First-principles data

CaIrSn [P4/nmm, No. 129], at 3 GPa by PET-OMAD-S (machine-learned potential) (remark: without LO-TO splitting) => top optical phonon 220 cm⁻¹
Mg6PbO8 [Fm-3m, No. 225] by DFT (PBEsol) => energy of formation -2.29 eV per atom